Calculated properties

BOC(CF3)(CHC(CF3)(O)) adsorbate on Rh(211) by rev-vdW-DF2 → length of the longest C-F bond within the adsorbed species 1.36 angstrom
Ir(hfac) adsorbed on Ir(211), hfac: hexafluoroacetylacetonate by rev-vdW-DF2 → length of the longest C-F bond within the adsorbed species 1.36 angstrom